Simulation summary

gas-phase dissociative ionization e⁻ + InMe2(iBu) → InMe2⁺ + iBu + 2 e⁻ | ωB97M-V//ωB97X-D3(BJ) (remark: not checked against measurements) | reaction threshold energy from thermochemistry at 0 K 8.43 eV
electron-impact cracking of AlF(NH₂)₂ gas to AlF(NH₂)⁺ + NH₂ + 2e⁻ | ωB97M-V//ωB97X-D3(BJ) (remark: not checked against measurements) | reaction threshold energy from thermochemistry at 0 K 12.15 eV
gas-phase dissociative ionization e⁻ + Mo(O)Et → MoEt⁺ (rearranged) + O + 2 e⁻ | ωB97M-V//ωB97X-D3(BJ) (remark: not checked against measurements) | reaction threshold energy from thermochemistry at 0 K 12.54 eV
the gas-phase dissociative electron attachment e⁻ + MoMe(CO)2 → MoMe(CO)⁻ + CO | CCSD(T)//ωB97X-D3(BJ) (remark: not checked against measurements; some of this molecule's thresholds have a large triples correction; a ground state's spin is unsure) | reaction threshold energy from thermochemistry at 0 K 0.68 eV
gas-phase dissociative ionization e⁻ + TiMe4 → TiMe3 + CH3⁺ + 2 e⁻ | CCSD(T)//ωB97X-D3(BJ) (remark: not checked against measurements) | reaction threshold energy from thermochemistry at 0 K 12.59 eV
the gas-phase dissociative electron attachment e⁻ + InMe(OAc) → In(OAc)⁻ + CH3 | r²SCAN-D4//ωB97X-D3(BJ) (remark: not checked against measurements) | reaction threshold energy from thermochemistry at 0 K 0.39 eV
electron-induced cleavage of a free RuH₂(PF₃)₄ molecule into neutral RuH₂(PF₃)₃, the PF₃⁺ fragment ion and 2 outgoing electrons | ωB97M-V//ωB97X-D3(BJ) (remark: not checked against measurements) | reaction threshold energy from thermochemistry at 0 K 13.28 eV
the gas-phase dissociative electron attachment e⁻ + CF3CH2I → CF3 + CH2I⁻, parent molecule: 1,1,1-trifluoro-2-iodoethane | PBE0-D3(BJ)//ωB97X-D3(BJ) (remark: not checked against measurements) | reaction threshold energy from thermochemistry at 0 K 2.95 eV
dissociative electron capture by gaseous TaCl₅(C₂H₄) to form the TaCl₅⁻ anion and neutral C₂H₄ | PBE0-D3(BJ)//ωB97X-D3(BJ) (remark: not checked against measurements) | reaction threshold energy from thermochemistry at 0 K -2.19 eV
dissociative electron attachment to gas-phase RuO₂(OH)₂ forming OH⁻ and RuO₂(OH) | ωB97M-V//ωB97X-D3(BJ) (remark: not checked against measurements) | reaction threshold energy from thermochemistry at 0 K 1.00 eV
F atom elimination from ZnF₂ upon gas-phase electron capture to leave the ZnF⁻ anion | B2GP-PLYP-D3(BJ)//ωB97X-D3(BJ) (remark: not checked against measurements) | reaction threshold energy from thermochemistry at 0 K 3.18 eV
gas-phase dissociative ionization e⁻ + Hf(OEt)2 → Hf(OEt) + OEt⁺ (rearranged) + 2 e⁻ | r²SCAN-D4//ωB97X-D3(BJ) (remark: not checked against measurements) | reaction threshold energy from thermochemistry at 0 K 11.28 eV
dissociative electron attachment to gas-phase Al(NCO)₃ forming NCO⁻ and Al(NCO)₂ | PBE0-D3(BJ)//ωB97X-D3(BJ) (remark: not checked against measurements) | reaction threshold energy from thermochemistry at 0 K 1.76 eV
gas-phase dissociative ionization e⁻ + AsH2Et → AsH2 + C2H5⁺ + 2 e⁻ | B2GP-PLYP-D3(BJ)//ωB97X-D3(BJ) (remark: not checked against measurements) | reaction threshold energy from thermochemistry at 0 K 10.60 eV
dissociative ionization of gas-phase WClBr₃ by electron impact to give WBr₃⁺ + Cl + 2e⁻ | B2GP-PLYP-D3(BJ)//ωB97X-D3(BJ) (remark: not checked against measurements; a ground state's spin is unsure) | reaction threshold energy from thermochemistry at 0 K 11.83 eV
gas-phase dissociative electron attachment e⁻ + SiCl2(SMe2) → SiCl2⁻ + Me2S | CCSD(T)//ωB97X-D3(BJ) (remark: not checked against measurements) | reaction threshold energy from thermochemistry at 0 K -0.46 eV